Crystal; Symmetry; System; Method; ¹⁴N HFC principal value A_ii (lowest in magnitude) [MHz]; Nitrogen-14 hyperfine interaction tensor eigenvalue with the middle absolute value [MHz]; Largest-magnitude principal value of the ¹⁴N hyperfine tensor [MHz]; Core-polarization correction to the ¹⁴N Fermi-contact hyperfine coupling [MHz]
wurtzite AlN; P63mc; Pd on Al's site, charge -2, spin 1/2, about Cs symmetry, nucleus: N with 3 Al at 1.82 Å and 1 Pd at 2.15 Å, 2.15 Å from the atom with the most spin; HSE06 hybrid DFT; 8.24; 8.30; 24.5; -4.89
β-Si3N4; P63/m; Hg on Si's site, charge -1, spin 1/2, about Cs symmetry, nucleus: N with 2 Si at 1.68 to 1.69 Å and 1 Hg at 2.16 Å, with the most spin; HSE06 hybrid DFT; 5.65; 6.64; 79.0; -24.2
gallium nitride (GaN); -; Ca–F complex (Ca_Ga–F_i), charge -1, spin 1/2, about C1 symmetry, nucleus: N with 4 Ga at 1.94 to 1.96 Å, 2.72 Å from the atom with the most spin; HSE06 hybrid DFT; 8.08; 8.09; 23.5; -5.07